Task: estimate the DFT-r2SCAN result for Fe3AlSi2 in P4/mmm, #123.
Answer: highest phonon energy 55 meV

Q: What does DFT-r2SCAN give for KLiTmF5 in P21/c, #14 (300 K)?
A: The lattice thermal conductivity within one 100 nm grain (a) is 2.0 W/(m K), the lattice thermal conductivity within one 100 nm grain (b) is 1.4 W/(m K) and the lattice thermal conductivity within one 100 nm grain (c) is 2.1 W/(m K).

Task: estimate the DFT-r2SCAN result for CdGeAsP in Cc, #9 (600 K).
Answer: lattice thermal conductivity 3.8 W/(m K), isotopically pure lattice thermal conductivity 3.8 W/(m K), lattice thermal conductivity in 100 nm grains 1.9 W/(m K), lattice thermal diffusivity 2.2 mm²/s, isochoric heat capacity 1.70 MJ/(m³ K) and heat capacity weighted anharmonic linewidth percent of frequency 2.4

Q: What does DFT-r2SCAN give for MnCo6Al5 in Cmmm, #65?
A: The highest mode slope is 3.5 cm-1/GPa, the highest mode Gruneisen parameter is 1.52, the least Gruneisen parameter of modes from 50 cm-1 is 1.46 and the bulk modulus is 178 GPa.